DFT results

NbSi3C4 (Amm2), external pressure of 6 GPa | PET-OMAD-S (machine-learned potential) | mean atomic volume: 11.0 Å³/atom
W3FeS4 (P-1) | HSE | maximum site-projected spin moment: 3.511 Bohr magnetons
La3AgN3 (P4/mmm) | r²SCAN | mean atomic volume: 18.6 Å³/atom
C10H4Br2N4S4 (P21/c), external pressure of 1 GPa | rVV10 | min. optical phonon freq. at Γ (imag. as negative): 34.37 cm⁻¹
Pt5Al3 (Cmmm) | r2SCAN+SOC | mean atomic volume: 14.5 Å³/atom
PuGe2 (P6/mmm) | r²SCAN (remark: not the ground state; doubtful: the cell isn't fully relaxed) | longitudinal wave velocity of the polycrystalline aggregate: 2.529 km s⁻¹ | S-wave velocity of the polycrystalline material: 0.820 km s⁻¹ | Debye temperature from elastic constants: 100.3 K
Al4CO4 (Cmc21), uniaxial ε_[100] = +1%, ε⊥ = 0 | HSE | nearest-neighbor distance averaged over all atoms: 1.805 Å | shortest C–neighbor distance in the first coordination shell: 1.908 Å | distance from C to its farthest first-shell neighbor: 1.962 Å
Hf2SnSSe5 (P3m1) | rev-vdW-DF2 | heat of formation: -1.07 eV/atom
AuNiS2 (C2/c) | r²SCAN | min. NN distance for Au: 2.338 Å
AuBF5 (P4/n) | rVV10 | mean atomic volume: 13.3 Å³/atom
Zr2Ni4GaSb (P-3m1), under uniaxial strain of +2% in the [1-100] direction | GGA-PBEsol | mean atomic volume: 15.0 Å³/atom
HfTaGe (P4/nmm), external pressure of 7.5 GPa | PET-OMat-S (machine-learned potential) | mean atomic volume: 17.7 Å³/atom